First-principles data

Crystal; Symmetry; Theory; Remark; net spin moment [μ_B/atom]
ZrCr2NiO6; Pna21; r2SCAN+U; -; 0.00
Mn2Mg3O5; R-3m; r2SCAN+U; -; 0.00
Zn5N3; R-3; DFT (r2SCAN); -; 0.00
AlGaScFeN4; P-3m1; DFT (r2SCAN); -; 0.00
Mn7O12P; I41/acd; r2SCAN+U; -; 1.50
Mg3La2N4; C2/m; DFT (r2SCAN); -; 0.00
ErAgCs2Br6; Fm-3m; DFT (r2SCAN); 4f moments left out; 0.00
BiAl2As; I-42d; r2SCAN+rVV10; -; 0.00
VFeCoO5; Pnma; DFT (r2SCAN); -; 0.00
In2SiS5; P21; r2SCAN+rVV10; -; 0.00
Ga5Rh2Co2Li2; Cmcm; DFT (r2SCAN); the magnetic order is undecided; 0.29
YVGe; I4/mmm; DFT (r2SCAN); -; 0.00